## IGZO (R3m), As-for-O substitution (AsO), at the 3a Wyckoff position with 1 Ga + 3 Zn neighbours, average distance 1.98 Å
HSE06 results
remark: this charge state isn't settled
nearest-neighbor As-O distance (charge state +5): 1.80 Å
displacement of As from the lattice site in charge state +5: 1.75 Å
nearest-neighbor As-Zn distance (charge state 0): 2.31 Å
displacement of As from the lattice site in charge state 0: 0.23 Å
nearest-neighbor As-Zn distance (charge state -1): 2.27 Å
displacement of As from the lattice site in charge state -1: 0.25 Å

## a-SiO2 (4.1 OH/nm²), reaction MoOF4 → MoOF3* + F* at a full inhibitor layer of bis(dimethylamino)dimethylsilane (bound by SiMe2(NMe2)2 + H* → SiC4H12N* + C2H7N; 2.1 per nm²), less one molecule per cell,, in-plane cell area 1.45 nm², pressure of the gas 10 Pa
transition-state theory on r2SCAN+rVV10 results
remark: not checked against measurements; one patch of a glass that a learned potential made; the product can fall back, so it assumes a further step that takes 1 s; the reference layer relaxed to a lower form; the slab has a lower form; with estimated vibrations
base-10 logarithm of the per-site net rate in s⁻¹ at 250 °C, assuming no competing reactions: -9.9
base-10 logarithm of the per-site net rate in s⁻¹ at 400 °C, assuming no competing reactions: -8.0
base-10 logarithm of the per-site net rate in s⁻¹ at 550 °C, assuming no competing reactions: -8.5